DFT results

We ran one-shot HSE06 on r2SCAN+rVV10 orbitals and geometries on a freestanding Hf$_{0.5}$Zr$_{0.5}$O$_{2}$ membrane with (100) faces and 6 cation layers, derived from the polar oIII polymorph (Pca2_1) (polar axis c, Hf and Zr in alternate planes, 1×2 cell, bare, doped with 2 Y for Hf and 1 O vacancy per 51 Å² cell, dopants in the second cation layer at the face with the lower vacuum level before doping) (remark: not checked against measurements; the doped film is only metastable) and found that its solution energy (taking up bixbyite Y2O3 and giving off monoclinic HfO2) is 0.544 eV per Y.
We ran r2SCAN+rVV10 on a freestanding HfO$_{2}$ membrane with (001) faces and 6 cation layers, derived from the polar oIII polymorph (Pca2_1) (polar axis c, 1×2 cell, with 2 × (OH⁻ added on the positive face and H⁺ added on the negative face), doped with 1 Y for Hf and 1 interstitial H per 52 Å² cell, dopants in the middle layers) (remark: not checked against measurements; includes a lasting rearrangement of the host) and found that its solution energy (taking up bixbyite Y2O3 and H2O and giving off monoclinic HfO2) is -0.050 eV per Y.